DFT results

Formula & Case & Theory & Remark & Adsorption energy E$_{ads}$ (negative = exothermic) [eV] \\
\hline
trimethylsiloxy-functionalized α-cristobalite SiO$_{2}$(101) (2.4 OSiMe3 and 2.4 OH per nm²) with adsorbed TiF$_{4}$ & not dissociated, surface concentration 0.61E14 cm-2 & rev-vdW-DF2//r2SCAN+rVV10 & not checked against measurements; distant slab atoms move, so it may depend on the cell's size; one of several forms of this termination & -0.57 \\